formula	space group	method	bulk modulus [GPa]	expt.
Cu2Ca2Si	C2/c, no. 15	r2SCAN	61	-
Hf3Pd12Al	P4/mmm	r2SCAN	191	-
IrTa	Pmma, no. 51	r2SCAN	292	-
VNiF6	P-1, no. 2	r2SCAN+U	32	-
La2Si3O9	P63/m, no. 176	r2SCAN	60	-
strontium monoxide	P63/mmc, no. 194	r2SCAN	75	SrO (rock salt, Fm-3m): bulk modulus 89.26 GPa (single crystal, 298 K, isothermal, ultrasonic pulse)
Al3CuNd	I4mm, no. 107	r2SCAN	91	-
Cr2MnTe4	Fd-3m, no. 227	r2SCAN+rVV10	58	-